First-principles data

| compound | symmetry | case | theory | remark | result |
|---|---|---|---|---|---|
| monoclinic HfO2 | P21/c | As on O's site, on the O site with 3 Hf neighbours at a mean 2.08 Å, net spin 0 μB at charge +5 and 1 μB at charge +4, in a metastable form at charge +4 | DD-r2SCAN + one-dimensional multiphonon theory with HSE06 coupling | it has rearranged away from the named sites; one charge is never the lowest (negative U); the host also self-traps holes; the repulsion is overstated; such values missed their lab check badly, and real capture can be far faster | direct multiphonon-emission cross section for valence-band hole capture at 300 K, q = +4 1.4e-24 cm² |
| δ-WC | - | - | r²SCAN | not checked against measurements | PDOS_W-s(E_F)/ΣPDOS(E_F) 2 %; percentage W p character of the projected density of states at the Fermi level 4 %; W d contribution to the projected density of states at the Fermi level 68 %; PDOS_C-s(E_F)/ΣPDOS(E_F) 1 %; percentage C p character of the projected density of states at the Fermi level 26 % |
| [RuO2F3(H2O)]− in water | - | octahedral, spin multiplicity 3 | B3LYP-D4/C-PCM with 12 explicit outer waters | - | av. Ru–F bond distance 1.960 Å; average Ru=O bond length 1.712 Å; average ruthenium–water bond length 2.219 Å; number of hydrogen bonds accepted from the solute by outer-shell water molecules 2; number of H-bonds accepted by the solute from the outer waters 5 |
| Hg1 Y1 | Pm-3m, cubic | geometry optimized at the r²SCAN level | LAK + Boltzmann transport with a constant mean free path | the same calculation in r2SCAN missed its lab check; the mean Hall coefficient's sign depends on the scattering that is assumed | ordinary Hall effect (OHE) coefficient at 295 K (weak field, negative for electrons) 1.05 ×10⁻¹⁰ m³/C |
| TiI4 over Ru(0001) partly covered by a (2×2) O adlayer of one-quarter monolayer in hcp threefold hollows | - | intact molecule, surface coverage 0.99 nm^-2 | r2SCAN+rVV10 | partly dissociated, with a bond stretched by over 18%; at best metastable, as a reacted form is lower in r2SCAN+rVV10; a bond of the surface opens | slab deformation energy 1.79 eV; adsorbate contribution to the deformation energy 3.24 eV; interaction energy between the distorted adsorbate and distorted surface -9.77 eV; nonlocal correlation contribution to the adsorption energy (dispersion) -1.20 eV; change in vibrational zero-point energy (ZPE) due to adsorption 0.02 eV; maximum adsorbate vibrational wavenumber (harmonic approximation) 650 cm⁻¹ |
| Ge dangling-bond defect of the Ge_2O≡Ge type near the interface of Al2O3 on Ge(001) | - | 0.3 Å into the Ge from interface 2, the lower (001) face of Ge against Al2O3, total charge +1, reaction: Ge-H → bare Ge + H in a nearby bond | HISS + transition-state theory with a kT/h prefactor | one path at one site in one model; a route with other bond changes is lower; a carrier stays in the bands, so the reacting atoms have another charge; not checked against measurements | log10 of the ZPE-corrected forward rate constant in s⁻¹ at 125 °C -13.7; log10 of the ZPE-corrected forward rate constant in s⁻¹ at 400 °C -2.6; base-10 logarithm of the reverse rate constant (s⁻¹) including zero-point energy at 125 °C 7.9; base-10 logarithm of the reverse rate constant (s⁻¹) including zero-point energy at 400 °C 10.2 |
| bare Mo(110) | - | MoO2Cl2 adsorbed on a full inhibitor layer of methoxytrimethylsilane (bound by SiMe3(OMe) → SiC4H11O* + ½ H2; 2.6 per nm²), less one molecule per cell,, 1.54 nm² cell, gas at 10 Pa | transition-state theory on rev-vdW-DF2//r2SCAN+rVV10 | not checked against measurements; with estimated vibrations | log10 of the fractional coverage of physisorbed or chemisorbed intact molecules in equilibrium with the gas at 400 °C, not counting reactions 0.0 |
| the aqueous equilibrium [SiO(OH)3]⁻ + C4H6O6 ⇌ [Si(C4H4O6)(OH)3]⁻ + H2O | - | ligand, in any protonation state: L-tartrate | r2SCAN-D4/SMD//B3LYP-D4 with no outer waters | not checked against measurements, and ωB97M-V/SMD's mean absolute error on binding constants is 8.1 log units | log10 equilibrium constant (25 °C) 10.7 |
| zinc-blende GaP | F-43m, cubic | oxygen-for-phosphorus substitution, charge +1, atom: Ga with 1 O at 2.02 Å and 3 P at 2.36 to 2.40 Å, 2.0 Å from the defect | PBEsol ΔSCF on r2SCAN geometries | such values missed their lab check, which had only other elements | Ga 2p core-level shift relative to the perfect crystal 0.61 eV |
| reaction Y(OH)3⁺(g) → Y(OH)2(g) + OH⁺(g) | - | - | ωB97M-V//ωB97X-D3(BJ) | not checked against measurements | energy change on dissociation at 0 K 8.63 eV |
| graphite(0001) | - | one impact of a neutral 56 eV Ar atom, incident along the normal, aimed at a point 0.1 Å from the middle of the widest gap between the top atoms, on a line that passes 1.32 Å from C at the top and 1.36 Å from C at the top, slab at 0 K, depths below the host's highest atom, negative above it | r2SCAN molecular dynamics | the total energy wasn't well conserved; one trajectory, not a mean | increase in potential energy at t = 188.8 fs 17.05 eV; increase in potential energy at t = 684.5 fs 15.76 eV |
| gaseous InMe(NiPr2) | - | name: (diisopropylamido)(methyl)indium | binary-encounter-Bethe (BEB) theory on Hartree-Fock orbitals with an ωB97M-V threshold | not checked against measurements | maximum total electron-impact ionization cross section 25.3 Å²; electron energy at the peak of the ionisation cross section 75 eV |
| Ge-substituted anatase TiO2 (6 Ge on Ti sites per 8 formula units) | - | one special quasirandom structure, stress-free, space group C2/m, axes of the ideal anatase cell ordered a ≤ b | r2SCAN+rVV10 | this method missed its lab check | soft-mode frequency (E ∥ a) 317 cm⁻¹; soft-mode frequency along the b axis 317 cm⁻¹; soft-mode frequency along the c axis 479 cm⁻¹; a-axis soft-mode contribution normalized to the a-axis ionic dielectric constant 0.60; proportion of the ionic dielectric response along b arising from the soft phonon 0.60; ratio of the soft-mode dielectric strength to the ionic permittivity along c 0.82 |
| amorphous Si3N4 film surface with NH2 and NH site densities of 4.3 and 4.3 nm⁻², respectively | - | reaction CF3C2H4SH → C3H4F3S* + H* (by S-H scission, opening one of the surface's Si-N bonds), supercell area of 1.16 nm² | rev-vdW-DF2//r2SCAN+rVV10 | r2SCAN+rVV10 missed its lab check on barriers; its edge-sharing tetrahedra may be unusually reactive; one patch of a glass that a learned potential made; the slab has a lower form | activation energy from the adsorbed state 0.66 eV; ΔE‡ relative to the separated reactants -0.06 eV |
| a 6-atom Mo cluster on Ta(110) | - | lowest form found, unreacted with the surface | r2SCAN+rVV10 | this method missed its lab check | energy released per atom when isolated adatoms aggregate into the cluster (positive if exothermic) 0.56 eV; detachment energy of one atom to an isolated adatom 0.84 eV; energy per atom relative to the bulk metal 0.58 eV; E_b/n relative to isolated gas-phase atoms (positive = bound) 5.40 eV; fragmentation energy into adsorbed clusters of 4 and 2 atoms 0.90 eV; fragmentation energy into adsorbed clusters of 3 and 3 atoms 1.12 eV |
| reaction ZrH3(SH)(g) → ZrH3(g) + SH(g) | - | - | r2SCAN-D4//ωB97X-D3(BJ) | not checked against measurements | bond cleavage energy at 0 K 4.01 eV |